DFT results

formula, symmetry, system, theory, density of states within about 0.4 eV of the Fermi level [states/eV per atom]
Ge2BiInTe5, P3m1, "Pb substituting for In, 1 in 4", DFT-LDA, 0.285